First-principles data

Formula & Symmetry & Method & Enthalpy of mixing ΔH_mix from the P4/nmm end members SrLiTeF and SrAgTeF [meV per atom] \\
\hline
Sr₄LiAg₃Te₄F₄ & I4̄2m & GGA-PBEsol & -5.227 \\